Calculated properties

RPBE-D3//r2SCAN+rVV10 run on HNEt2 adsorbed on amorphous SiO2 with 4.1 OH per nm², coverage 0.69 per nm², reacted: C4H12N (with H from the surface, unbound) (remark: the same calculation in r2SCAN+rVV10 missed its lab check; one small patch, and a learned potential made the glass; the surface is metastable, as it has a lower form; other products may be lower) finished: reactive adsorption energy from the gas (negative if exothermic) = -1.30 eV
ωB97M-V//r2SCAN+rVV10 run on ZrCp(NMe2)3 adsorbed on Si(100)-(2×1), with one OH and one H on each dimer, and every OH on the same side of the row, coverage 0.85 per nm², reacted: ZrC11H24N3 (with H from the surface, on O) (remark: not checked against measurements; other products may be lower) finished: reactive adsorption energy from the gas (negative if exothermic) = -2.68 eV
rev-vdW-DF2//r2SCAN+rVV10 run on hydroxylated monoclinic HfO2(-111) (2.3 terminal OH and 2.3 bridging OH per nm²) with adsorbed HI, coverage 0.76 per nm², reacted: split into I (on Hf) and H (on O), 1 I-H bond opened (remark: not checked against measurements; other products may be lower) finished: reactive adsorption energy from the gas (negative if exothermic) = -1.43 eV